DFT results

rMS-RPBEl run on BaMg2FeH8 (P-3m1, no. 164), Ga atom occupying a Mg lattice site (GaMg), 1 in 6 (remark: doubtful: the moment doesn't fit the electron count, so bands are partly filled on this k-mesh) finished: total magnetization of the cell = 0.502 μB, largest local spin magnetic moment μ_spin = 0.081 μB
r²SCAN+rVV10 run on naquite (FeSi), Zr atom occupying a Fe lattice site (ZrFe), 1 in 32 (remark: doubtful: the moment doesn't fit the electron count, so bands are partly filled on this k-mesh) finished: total magnetization of the cell = 28.12 μB, largest local spin magnetic moment μ_spin = 1.845 μB
r2SCAN run on ScInGaN3 (P3m1), Zr substituting for Sc (site 2 of 2), 1 in 6 (remark: doubtful) finished: total magnetization of the cell = 0.182 μB, largest local spin magnetic moment μ_spin = 0.016 μB
r²SCAN+rVV10 run on MgMn2Cl6 (C2/m, no. 12), neutral vacant Mn site (VMn), 36-atom cell (remark: not the ground state) finished: total magnetization of the cell = 33 μB, largest local spin magnetic moment μ_spin = 4.550 μB
MS0 run on KLiCrO4 (I-4, no. 82), Ta atom occupying a Cr lattice site (TaCr), 1 in 4 finished: total magnetization of the cell = 1.001 μB
vdW-DF-C09 run on Y3Sc4InN8 (P-4m2, no. 115), neutral vacant Sc site (VSc) (site 1 of 3), 32-atom cell (remark: doubtful: the moment doesn't fit the electron count, so bands are partly filled on this k-mesh) finished: total magnetization of the cell = 0.610 μB, largest local spin magnetic moment μ_spin = 0.077 μB
PBEsol run on beta-Mn3Al9Si, Mo atom occupying a Mn lattice site (MoMn), 1 in 6 (remark: doubtful: the moment doesn't fit the electron count, so bands are partly filled on this k-mesh) finished: total magnetization of the cell = 1.271 μB, largest local spin magnetic moment μ_spin = 0.705 μB
BEEF-vdW run on NaGeP (P3m1, no. 156), neutral Ge-on-P antisite defect (GeP), 72-atom cell finished: total magnetization of the cell = 0.993 μB, largest local spin magnetic moment μ_spin = 0.122 μB
r²SCAN+rVV10 run on Rb2AgBr3 (Pnma, no. 62), Pt atom occupying an Ag lattice site (PtAg), 1 in 8 finished: total magnetization of the cell = 1 μB, largest local spin magnetic moment μ_spin = 0.681 μB
rVV10 run on beta-SeO2 (Pmc21, no. 26), Cr atom occupying a Se lattice site (CrSe) (site 2 of 2), 1 in 8 finished: total magnetization of the cell = 2 μB, largest local spin magnetic moment μ_spin = 1.423 μB
r2SCAN run on WPd3Cu2 (P4/mmm, no. 123), Cr atom occupying a W lattice site (CrW), 1 in 4 (remark: doubtful) finished: total magnetization of the cell = 2.152 μB
PBEsol+U run on CaMgTi2O6 (R3, no. 146), Ga atom occupying a Mg lattice site (GaMg), 1 in 4 finished: total magnetization of the cell = 1 μB, largest local spin magnetic moment μ_spin = 0.171 μB
r²SCAN+rVV10 run on InCoF6 (R-3, no. 148), Zn atom occupying an In lattice site (ZnIn), 1 in 4 finished: total magnetization of the cell = 17 μB, largest local spin magnetic moment μ_spin = 3.312 μB
rVV10 run on PtTeCl2 (P21/m, no. 11), O atom occupying a Cl lattice site (OCl) (1-fold site), 1 in 16 (remark: doubtful: the moment doesn't fit the electron count, so bands are partly filled on this k-mesh) finished: total magnetization of the cell = 0.828 μB, largest local spin magnetic moment μ_spin = 0.142 μB
r2SCAN run on BaLaAlS4 (P21/m, no. 11), Zr atom occupying a La lattice site (ZrLa), 1 in 4 finished: total magnetization of the cell = 1 μB, largest local spin magnetic moment μ_spin = 0.538 μB
PBEsol run on BaRuO4 (P21/c, no. 14), S atom occupying an O lattice site (SO) (site 4 of 4), 1 in 16 (remark: doubtful: the cell isn't fully relaxed) finished: total magnetization of the cell = 6 μB, largest local spin magnetic moment μ_spin = 0.849 μB
r2SCAN run on CsIO3 (Pmn21, no. 31), Ge atom occupying an I lattice site (GeI), 1 in 6 finished: total magnetization of the cell = 1 μB, largest local spin magnetic moment μ_spin = 0.236 μB
PBEsol run on SrBi2SnO6 (R3, no. 146), neutral vacant Bi site (VBi) (site 1 of 2), 30-atom cell (remark: doubtful: two programs disagree under PBEsol) finished: total magnetization of the cell = 1.001 μB
SCAN+rVV10 run on scheelite-type SrMoO4, Ga atom occupying a Mo lattice site (GaMo), 1 in 4 finished: total magnetization of the cell = 3 μB, largest local spin magnetic moment μ_spin = 0.607 μB
LDA run on Hf2Sn2S3Se5 (P3m1, no. 156), neutral vacant Hf site (VHf) (next to 6 Se), 36-atom cell (remark: doubtful) finished: total magnetization of the cell = 0.094 μB, largest local spin magnetic moment μ_spin = 0.009 μB
WC run on NaTl3Br4 (Cmmm), Te substituting for Br (next to 2 Na and 4 Tl), 25% Te (remark: doubtful) finished: total magnetization of the cell = 0.324 μB, largest local spin magnetic moment μ_spin = 0.084 μB
r²SCAN+rVV10 run on rutile GeO2 (P42/mnm), Au substituting for Ge, 1 in 8 (remark: doubtful) finished: total magnetization of the cell = 0.500 μB, largest local spin magnetic moment μ_spin = 0.220 μB
PBEsol run on CuAu-ordered CuInS2 (P-4m2, no. 115), Pd atom occupying an In lattice site (PdIn), 1 in 8 (remark: doubtful: the moment doesn't fit the electron count, so bands are partly filled on this k-mesh) finished: total magnetization of the cell = 0.697 μB, largest local spin magnetic moment μ_spin = 0.213 μB
EV93 run on CsRhSe2 (R3m, no. 160), neutral interstitial Cu atom (Cu_i), 28-atom cell finished: total magnetization of the cell = 1.001 μB, largest local spin magnetic moment μ_spin = 0.120 μB
HSEsol run on Sc2ZrCo3 (P4/mmm, no. 123), Ta atom occupying a Sc lattice site (TaSc), 1 in 8 (remark: doubtful) finished: total magnetization of the cell = 6.916 μB
AM05 run on LiTl2GaF6 (P-3m1), neutral F vacancy, 30-atom cell finished: total magnetization of the cell = 1 μB, largest local spin magnetic moment μ_spin = 0.390 μB
r2SCAN run on Zn2PBr (I-42d), neutral H interstitial, 32-atom cell finished: total magnetization of the cell = 1 μB, largest local spin magnetic moment μ_spin = 0.268 μB
PBEsol run on SnSSe (R3m), neutral S vacancy (site 1 of 2), 24-atom cell (remark: doubtful) finished: total magnetization of the cell = 0.145 μB, largest local spin magnetic moment μ_spin = 0.021 μB
LDA run on SnSi6C7 (R3), neutral C interstitial, 28-atom cell finished: total magnetization of the cell = 1.996 μB, largest local spin magnetic moment μ_spin = 0.664 μB
vdW-DF2 run on monazite LaCrO4, Cl atom occupying an O lattice site (ClO) (site 1 of 4), 1 in 16 finished: total magnetization of the cell = 4.999 μB, largest local spin magnetic moment μ_spin = 1.663 μB
TASK run on hexagonal InGaO3 (P63/mmc), Ni substituting for In, 1 in 6 finished: total magnetization of the cell = 1 μB, largest local spin magnetic moment μ_spin = 1.004 μB
LDA run on CsMnCl3 (R3m, no. 160), Cu atom occupying a Mn lattice site (CuMn) (site 2 of 3), 1 in 6 (remark: doubtful: the moment doesn't fit the electron count, so bands are partly filled on this k-mesh) finished: total magnetization of the cell = 5.747 μB, largest local spin magnetic moment μ_spin = 4.295 μB